DFT results

| Formula | Symmetry | Case | Method | Result |
|---|---|---|---|---|
| ordered PdGe0.25Si0.75 | Pmc2_1 | keeping the Ni4GeSi3 lattice | GGA-PBE | density of states within about 0.4 eV of the Fermi level 0.197 states/eV per atom |
| ordered Cd0.75Zn0.25Te0.5Se0.5 | Cmm2 | biaxial ε∥ = +1%, (010) plane | GGA-PBE | lattice constant a 8.974 Å; lattice constant b 8.872 Å; lattice constant c 6.348 Å; density 5.361 g/cm³; mean distance to the nearest neighbour 2.648 Å; shortest distance from Se to its first shell of neighbours 2.548 Å |
| PbSnBr6 | P312 | - | r²SCAN+D3(BJ) | lattice constant a 7.170 Å; lattice constant c 6.460 Å; density 4.650 g/cm³; mean distance to the nearest neighbour 2.682 Å |
| RuCoNi2 | P-6m2 | - | GGA-PBEsol | formation energy 0.1 eV per atom |
| ordered Mg0.5Zn0.5CuO2 | P3m1 | - | SevenNet-0 (machine-learned potential) | lowest optical phonon at the zone centre (negative if imaginary) 48.51 cm⁻¹ |
| HfSnO2 | P321 | - | GGA-PBEsol | density of states within about 0.4 eV of the Fermi level 0.415 states/eV per atom |
| Ga2AlP3 | P3m1 | - | DFT-LDA | lowest optical phonon at the zone centre (negative if imaginary) 74.33 cm⁻¹; mean electronic relative permittivity 9.817 |
| ordered Hf0.2Zr0.8O2 | I4/mmm | biaxial ε∥ = -0.75%, (001) plane | GGA-PBEsol | lattice constant a 3.549 Å; lattice constant c 25.37 Å; density 7.310 g/cm³; mean distance to the nearest neighbour 2.179 Å; shortest distance from O to its first shell of neighbours 2.172 Å; longest distance from O to its first shell of neighbours 2.185 Å |
| WMoS4 | P-3m1 | - | rev-vdW-DF2 | volume 18 Å³ per atom |
| CdZnTe2 | R3m | - | Stillinger-Weber (force field) | energy relative to the P-4m2 structure 4.91 meV/atom |
| Ag11CuSn4 | Amm2 | biaxial ε∥ = +1.6%, (001) plane | PET-OMat-S (machine-learned potential) | volume 19 Å³ per atom |
| Sr2Zr2OSe5 | Amm2 | - | MACE-MPA-0 (machine-learned potential) | formation energy -1.8 eV per atom |